Calculated properties

We ran RPBE at r²SCAN's lattice on an Al interstitial in corundum (aluminium oxide) (charge -1, C1 symmetry, atom: the defect's Al, with 3 O and 2 Al as neighbours) (remark: the structure may be metastable in r2SCAN) and found that its ωE (stiffest axis, all other atoms clamped) is 527 cm⁻¹.

When Sb replacing B in zinc-blende boron arsenide (ground-state configuration in each charge state) is calculated with HSE06 (remark: not checked against measurements), the ΔE^f (q = +2, EF = Ev, hydrostatic, ΔV/V0 = -1.5%) is 348 meV, the ΔE^f (q = +2, EF = Ev, hydrostatic, ΔV/V0 = +1.5%) is -338 meV, the change in defect formation energy at -2% biaxial strain in the (001) plane, most favorable orientation, charge state +2, Fermi level at the VBM is 928 meV, the change in defect formation energy at +2% biaxial strain in the (001) plane, most favorable orientation, charge state +2, Fermi level at the VBM is -296 meV, the strain-induced shift in formation energy for the lowest-energy defect orientation, uniaxial stress along [110], -1% strain, q = +2, EF = E_VBM is 312 meV and the strain-induced shift in formation energy for the lowest-energy defect orientation, uniaxial stress along [110], +1% strain, q = +2, EF = E_VBM is -75 meV.

We ran ωB97M-V/SMD//B3LYP-D4 on the aqueous oxidation of the Si-Si bond of Si(OH)-Si at a corner of a ten-atom cage cut from silicon and capped with H, as on a (111) face (a cluster model of silicon) by peracetic acid with HF (3 further explicit waters, etchant at 1 mol/L, its parts already together, multistep oxidation) (remark: this method missed its lab check) and found that its electronic energy ΔE of the prereaction complex referenced to the free reactants is -35.2 kJ/mol, its electronic energy of the first saddle point (Si–O bond making with 2 H transfers) relative to the separated-reactant asymptote is 14.5 kJ/mol, its electronic energy of the adduct intermediate relative to the separated reactants is 5.3 kJ/mol, its electronic energy of the second transition state relative to the separated reactants (Si-O forms, Si-Si breaks and O-O breaks) is 27.8 kJ/mol and its electronic energy of the exit-channel complex relative to the separated-reactant asymptote is -546.1 kJ/mol.

When an O atom (bonded to 2 Ga; 3.72 Å from the defect) at an O vacancy with one H 4.0 Å away (charge +1; as H on metal; the missing O was bonded to 3 Ga; the metals nearest to the vacant site are Ga at 1.7 Å, Ga at 2.1 Å, Ga at 2.4 Å, Ga at 3.0 Å and Ga at 3.4 Å) in non-crystalline Ga-Zn oxide of metal composition Ga:Zn = 5:1 is calculated with r2SCAN (remark: such values missed their lab check; a learned potential made the glass; includes a lasting rearrangement of the glass), the ¹⁷O quadrupolar coupling constant C_Q is -4.89 MHz and the EFG asymmetry parameter η is 0.76.

When the step SiH4* + Cl* → SiH3* + HCl* on Si-terminated Mo3Si(110) at a pre-existing Cl coverage of 8.9 per nm² (surface cell area 1.35 nm²) is calculated with r²SCAN+rVV10//rev-vdW-DF2 (remark: the same calculation in rev-vdW-DF2 missed its lab check on clean surfaces' barriers; the layer rearranges into a higher form than its reference, and a lower one may exist), the activation barrier with respect to the separately adsorbed reactants is 2.22 eV and the Ea of the reverse step, with the products adsorbed apart as the reference is 1.77 eV.

When gaseous ZnCl(NEt2) (name: chloro(diethylamido)zinc) is calculated with G0W0@ωB97X-D3(BJ)//ωB97X-D3(BJ) (remark: not checked against measurements), the ionisation energy of occupied level 14, counted from the highest, degenerate levels grouped is 17.6 eV, the ionisation energy of occupied level 15, counted from the highest, degenerate levels grouped is 19.7 eV, the ionisation energy of occupied level 16, counted from the highest, degenerate levels grouped is 20.4 eV, the ionisation energy of occupied level 17, counted from the highest, degenerate levels grouped is 23.1 eV, the ionisation energy of occupied level 18, counted from the highest, degenerate levels grouped is 24.2 eV and the ionisation energy of occupied level 19, counted from the highest, degenerate levels grouped is 24.7 eV.

When the second transition state in the aqueous oxidation of the Si-H bond of SiH(SiH3)2-H (a cluster model of silicon) by HO2⁻ (4 further explicit waters, etchant at 1 mol/L, multistep oxidation; at this point: H-O forms, Si-H breaks and O-O breaks) is calculated with ωB97M-V/SMD//B3LYP-D4, the Wiberg bond order (WBO) of the silicon–hydrogen bond to the leaving group is 0.52, the q_IAO(central Si) is 0.50 e and the IAO atomic charge on the departing H atom is -0.18 e.

We ran LAK on r²SCAN geometries on an O atom (bonded to 2 In, 1 Ga and 1 Zn; 2.32 Å from the defect) at interstitial H (charge +1; as a hydroxyl; nearest metals In at 2.6 Å, In at 2.6 Å, In at 2.6 Å, Ga at 2.7 Å and In at 2.8 Å) in a-InGaZnO (In:Ga:Zn = 3:1:1) (remark: such values missed their lab check; a learned potential made the glass; includes a lasting rearrangement of the glass) and found that its ¹⁷O quadrupolar coupling constant C_Q is -2.94 MHz.

When subsurface N_i at the Si-terminated C49-TiSi2(021) surface (axes a < c < b, the most weakly bound atom of an adsorbed layer of 4.9 N atoms/nm² (4 per cell), with the others left on the surface, most stable site up to 2.37 Å deep) is calculated with rev-vdW-DF2 (remark: this method missed its lab check on pure metals; the real surface would probably be partly covered by its own adatoms), the energy with respect to surface-adsorbed N is 0.69 eV.

When cleavage fracture on (101) planes in platinum silicide [Pnma] (MnP-type, b < a < c, cleaved between atomic layers 0.78 Å apart, both faces Si-terminated) is calculated with r2SCAN (remark: in r2SCAN the structure is unstable, or nearly so, even before it's strained), the energy per unit area to pull the two half-crystals rigidly apart by 0.15 Å is 0.121 J/m², the energy per unit area to pull the two half-crystals rigidly apart by 0.3 Å is 0.416 J/m², the energy per unit area to pull the two half-crystals rigidly apart by 0.45 Å is 0.801 J/m², the energy per unit area to pull the two half-crystals rigidly apart by 0.55 Å is 1.077 J/m², the energy per unit area to pull the two half-crystals rigidly apart by 0.6 Å is 1.216 J/m² and the energy per unit area to pull the two half-crystals rigidly apart by 0.8 Å is 1.746 J/m².

We ran rev-vdW-DF2 on Ta_6 cluster on monolayer MoTe2 (minimum-energy configuration found, non-reacted with the surface) (remark: the same calculation in r2SCAN+rVV10 missed its lab check; rests on an intact structure that is metastable against reacting with the surface) and found that its average adatom–adatom binding energy per atom of the cluster, isolated-adatom reference (positive = attractive) is 3.39 eV, its adatom detachment energy (one atom, final state an isolated adatom) is 4.72 eV and its splitting energy into 3-atom + 3-atom adsorbed clusters is 6.17 eV.

We ran rev-vdW-DF2//r²SCAN+rVV10 on the reaction Mg(NMe3)* + 2 F* → Mg vacancy + MgF2(NMe3)(g) at a top Mg atom (originally bonded to 5 F) on MgF2(110) (1.58 nm² cell) (remark: not checked against measurements) and found that its ΔE_des of the etch product is 5.40 eV.

When Ge on Si's site next to interstitial Cu in alpha-quartz SiO2 [P3221] (charge +2, spin 1/2, about C1 symmetry, nucleus: Ge with 4 O at 1.68 to 1.81 Å, part of the defect, 2.84 Å from the atom with the most spin) is calculated with PBEsol on HSE06 geometries (remark: the isotropic part lacks core polarization), the ⁷³Ge isotropic HF parameter a is 2.73 MHz and the ⁷³Ge axial hyperfine parameter b (defined by A∥ = a + 2b) is 0.07 MHz.

When the reaction Zr* + 4 F* + 2 HBr(g) → Zr vacancy + ZrF2Br2(g) + 2 HF(g) at a top Zr atom (originally bonded to 6 F) on ZrF4 in the amorphous phase (1.39 nm² surface cell) is calculated with rev-vdW-DF2//r²SCAN+rVV10 (remark: r2SCAN+rVV10 missed its lab check on which materials etch; one site of one small amorphous model), the ΔE_rxn per atom removed (overall reaction) is 2.84 eV.

When an ordered monolayer of the sulfonic acid C8H18O3S (R-SO3H → RSO3* + H*, R = octyl, H* on a surface anion) on bare rutile GeO2(110) (4.2 molecules per nm², 3 per cell) is calculated with optB88-vdW on rev-vdW-DF2 geometries (remark: this kind of calculation missed its lab check; sensitive to the slab's thickness; such changes were mostly too negative; not every molecule is bonded to the surface), the work function change upon coating (vacuum level shift, no band bending) is -1.70 eV.

When interstitial B at the core of the pure-edge Lomer dislocation with Si core atoms in silicon carbide [F-43m] (Burgers vector 1/2⟨110⟩, line along ⟨110⟩, glide plane (001), core structure: 5/7 ring, one defect per 12.3 Å of line) is calculated with HSE06 on r²SCAN geometries (remark: the same calculation in r2SCAN missed its lab check in Si; the crystal between the cell's cores is strongly sheared), the binding energy to the dislocation (positive = attractive) for a mid-gap Fermi level, charge state +1 at the core and +3 in the bulk is 3.72 eV and the binding energy to the dislocation in charge state +1 (positive = attractive) is 4.46 eV.

When the etch reaction FeCl2(s) + pyridine(g) → FeCl2(py)(g) (py = pyridine) of FeCl2 bulk [C2/m] is calculated with r²SCAN+rVV10, the ΔE_rxn per atom removed (overall reaction) is 0.67 eV.

We ran r²SCAN+rVV10 on WF6 adsorbed on bare Ru(10-10) (coverage 1.09 per nm², intact) and found that its deformation energy of the substrate is 0.19 eV, its adsorbate strain energy (distortion/interaction analysis) is 5.77 eV, its interaction energy of the strained adsorbate and surface in the distortion/interaction analysis is -8.52 eV and its Ec^nl contribution to E_ads is -0.66 eV.

We ran r²SCAN ΔSCF on HSE06 geometries on an In atom (bonded to 2 O at 2.09 to 2.25 Å and 2 P at 2.52 to 2.60 Å; 0.0 Å from the defect's centre; 0.6 Å into the InP from the interface) at an In dangling bond (backed by two P and one O) (charge +1; 0.6 Å into the InP from the interface) in a stack of In-terminated InP(001)/Al2O3 heterostructure (remark: atoms' shifts narrowly missed their lab check; one small model of the interface; the defect has rebonded away from its first site) and found that its EB(In 3d) − ⟨EB⟩(In 3d inside defect-free InP) is 0.64 eV.

We ran HSE06 on a Ga dangling bond with As_3 back-bonding and an added F, near the HfO2-on-GaAs(110) interface (0.9 Å into the GaAs from interface 2, lower (110) face of GaAs against HfO2) (remark: one site in one model; shallow levels aren't counted; a lower structure may be missing; the passivant also bonds to other atoms) and found that its stable charge state q for EF anywhere in the GaAs band gap is 0.00 e.

We ran LAK on r²SCAN geometries on an O atom (bonded to 2 In and 1 Zn; 3.16 Å from the defect) at interstitial H (charge -1; as H on metal; nearest metals Ga at 1.6 Å, Zn at 1.9 Å, Zn at 3.1 Å, In at 3.2 Å and In at 3.3 Å) in a-InGaZnO (In:Ga:Zn = 2:1:3) (remark: such values missed their lab check; a learned potential made the glass; usually not the lowest form at this charge; includes a lasting rearrangement of the glass) and found that its ¹⁷O quadrupolar coupling constant C_Q is 4.74 MHz.

We ran PBEsol ΔSCF on r²SCAN geometries on Si on B's site next to a vacancy of N in h-BN [P63/mmc] (at the measured lattice, charge +2, atom: Si with 3 N at 1.69 to 1.97 Å, part of the defect) (remark: such values missed their lab check; the frozen core may make Si's shifts 10 to 20% too large) and found that its ΔEB(Si 2p) relative to Si_B (q = +1) is 1.12 eV.

We ran rev-vdW-DF2//r²SCAN+rVV10 on the reaction HCl(g) → HCl(surface, split or whole) on rearranged OH-terminated amorphous Ta2O5 after adsorption of 6.3 HCl/nm² (1.27 nm² surface cell) (remark: not checked against measurements; a rebuilt layer, which a real surface needn't reach; one patch of a glass that a learned potential made; the starting surface has a lower form) and found that its coverage-averaged reaction energy, 0 → this coverage is -0.79 eV and its mean energy change of the reaction on going from 4.7 nm⁻² to this coverage is -0.42 eV.

We ran r2SCAN on a complex of interstitial H and interstitial H in indium(III) phosphide (charge 0, D2d symmetry, local vibrational mode: the highest of 3, mainly a stretch of H-H) and found that its fraction of the mode's kinetic energy on one of the two H atoms of the defect is 0.50, its proportion of the vibrational mode's kinetic energy carried by the other atom of the defect's H pair is 0.50 and its angle of the mode eigenvector to a ⟨100⟩ axis at the second of the defect's two hydrogen atoms is 3 deg.

We ran HSE06-D3(BJ)//r²SCAN+rVV10 on the etch step (*NH)2(*O)SiF + HF(g) + NH3(g) → (*NH)2SiF2 + *OH + NH3(g) (HF breaking the Si-O back bond, with NH3 as the proton's relay) on amorphous Si2N2O with 1.7 NH2, 3.4 OH and 3.4 NH per nm² (at the Si that starts bonded to F at 1.59, O at 1.64, N at 1.69 and N at 1.71 Å, whose 1.64 Å bond breaks, 1.18 nm² cell) (remark: one patch of a glass that a learned potential made; one site of one small amorphous model; the surface is metastable, as it has a lower form) and found that its computed electronic band gap of the thin slab prior to the step, with surface states included is 5.19 eV, its vacuum-referenced highest occupied eigenvalue of the slab prior to the step is -6.20 eV and its slab LUMO energy vs. vacuum before the reaction step is -1.02 eV.

When a Ga atom (bonded to 4 O; 2.27 Å from the defect) at interstitial H (charge -1; as a hydroxyl; nearest metals Ga at 2.3 Å, Zn at 2.4 Å, In at 3.0 Å, Ga at 3.1 Å and In at 3.1 Å) in a-InGaZnO (In:Ga:Zn = 1:1:2) is calculated with r2SCAN (remark: such values missed their lab check; a learned potential made the glass; it may ionize in a larger cell; metals trap two of the electrons, and in HSE06 such forms are almost never as stable as charge +1), the quadrupole interaction constant C_Q of the ⁷¹Ga nucleus is 15.0 MHz and the EFG asymmetry parameter η is 0.82.

We ran r²SCAN+rVV10 on one He atom in amorphous Na2Si2O5 (at one cell's lowest site, centred 2.71 Å from the nearest atom of the undisturbed glass, closest contact He to Na 2.72 Å) (remark: not checked against measurements; a learned potential made the glass) and found that its insertion energy (from the gas phase, negative when bound) is -0.03 eV and its vibrational zero-point contribution to the solution energy E_sol is 0.02 eV.

When the gas-phase dissociative ionization e⁻ + AsMe2(NEt2) → AsMe2⁺ + NEt2 + 2 e⁻ is calculated with B2GP-PLYP-D3(BJ)//ωB97X-D3(BJ) (remark: not checked against measurements), the 0 K thermochemical threshold energy is 10.22 eV.

When a Si atom (in C3H9Si; bonded to 3 C, and to O of the surface) of reacted SiMe3Cl (split into C3H9Si (on O) and Cl (on Zr)) on fluorinated monoclinic ZrO2(001) surface with 7.5 bridging F atoms per nm² (0.93 nm⁻² coverage) is calculated with r²SCAN on r²SCAN+rVV10 geometries (remark: other products may be lower), the Bader charge on Si in the ground state is 2.88 e, the q_Bader(Si) with the core hole (hole charge included) is 2.10 e and the core-hole-induced increase in the adsorbate's Bader electron count (overestimates CT) is 0.25.

When a C atom (in C12H31MoN4; bonded to 3 H and C; one of 6 alike) of reacted Mo(NtBu)2(NMe2)2 (turned into C12H31MoN4 (with H from the slab, on O)) on silicon (100) surface (2×1) whose dimers each carry one hydrogen atom and one OH group, with all the groups on the same side of the row (0.42 nm⁻² coverage) is calculated with HSE06 ΔSCF on r²SCAN+rVV10 geometries (remark: its lab check passed, but had no case like this; the surface is metastable, as it has a lower form; other products may be lower), the EB(C 1s) (adsorbate-free surface E_vac = 0, calibrated to one experimental line) is 289.69 eV.

When a complex of F replacing O and Zr replacing Y in cubic yttrium(III) oxide (ground-state configuration in each charge state) is calculated with r2SCAN (remark: the supercell may bias an open shell's anisotropy; not checked against measurements), the biaxial strain coefficient of the defect formation energy ((001) plane, tensile positive), lowest value over all orientations, charge state -1, Fermi energy at the valence-band edge is -56 meV/%, the maximum dE_f/dε over defect orientations for biaxial tensile strain in the (001) plane, q = -1, EF at the VBM is -18 meV/%, the minimum ∂E_form/∂ε over orientations, uniaxial tension along [110] with lateral relaxation, charge state -1, Fermi level at Ev is -45 meV/% and the maximum strain derivative of the defect formation energy over orientations, uniaxial tension along [110], charge state -1, Fermi level at the VBM is 22 meV/%.

When an F atom (bonded to C; F-C 1.43 Å; one of 2 alike) of intact adsorbed hexafluorobutadiene on bare monoclinic HfO2(001) (coverage 0.95 per nm²) is calculated with PBEsol ΔSCF on r²SCAN+rVV10 geometries (remark: not checked against measurements; the surface is metastable, as it has a lower form; at best metastable, as a reacted form is lower; a bond of the surface opens), the F 1s chemical shift referenced to gas-phase C4F6, mean of 2 F bonded to C is -2.85 eV.